DFT results

dissociative electron attachment to gas-phase ZrO yielding O⁻ and Zr; B2GP-PLYP-D3(BJ)//ωB97X-D3(BJ) (remark: not checked against measurements; a ground state's spin is unsure; an atom's spin-orbit lowering may be too small); thermochemical onset at 0 K 6.47 eV
electron-attachment-induced fragmentation of vapor-phase SiFClBrI into SiFClI⁻ and neutral Br; ωB97M-V//ωB97X-D3(BJ) (remark: not checked against measurements); thermochemical onset at 0 K 0.80 eV
gas-phase dissociative electron attachment e⁻ + As(OEt)2 → As(OEt) + OEt⁻; ωB97M-V//ωB97X-D3(BJ) (remark: not checked against measurements); thermochemical onset at 0 K 1.43 eV
gas-phase DEA channel Al(SH)2 + e⁻ → Al(SH)⁻ + SH; PBE0-D3(BJ)//ωB97X-D3(BJ) (remark: not checked against measurements); thermochemical onset at 0 K 1.99 eV
gas-phase ion-pair formation e⁻ + TeH(tBu) → Te(tBu)⁺ + H⁻ + e⁻; r2SCAN-D4//ωB97X-D3(BJ) (remark: not checked against measurements); thermochemical onset at 0 K 9.88 eV
gas-phase dissociative electron attachment e⁻ + SiH3Et → SiH3⁻ + C2H5; CCSD(T)//ωB97X-D3(BJ) (remark: not checked against measurements); thermochemical onset at 0 K 2.19 eV
the gas-phase dissociative electron attachment e⁻ + SiFBrI2 → SiBrI2⁻ + F; r2SCAN-D4//ωB97X-D3(BJ) (remark: not checked against measurements); thermochemical onset at 0 K 3.05 eV
the gas-phase dissociative ionization e⁻ + Zr(O)H2 → ZrH2⁺ + O + 2 e⁻; B2GP-PLYP-D3(BJ)//ωB97X-D3(BJ) (remark: not checked against measurements); thermochemical onset at 0 K 15.00 eV
the gas-phase dissociative electron attachment e⁻ + SiFBr3 → SiFBr2⁻ + Br; CCSD(T)//ωB97X-D3(BJ) (remark: not checked against measurements); thermochemical onset at 0 K 0.95 eV
gas-phase electron-impact dissociative ionization CH2FCHF2 + e⁻ → F⁺ + CH2FCHF + 2e⁻, parent molecule: 1,1,2-trifluoroethane; PBE0-D3(BJ)//ωB97X-D3(BJ); thermochemical onset at 0 K 22.33 eV
gas-phase ion-pair formation e⁻ + Ru(allyl)2 → Ru(allyl)⁺ + allyl⁻ + e⁻; B2GP-PLYP-D3(BJ)//ωB97X-D3(BJ) (remark: not checked against measurements; a ground state's spin is unsure); thermochemical onset at 0 K 9.50 eV
the gas-phase dissociative ionization e⁻ + RuO2F → RuO2 + F⁺ + 2 e⁻; r2SCAN-D4//ωB97X-D3(BJ) (remark: not checked against measurements); thermochemical onset at 0 K 22.22 eV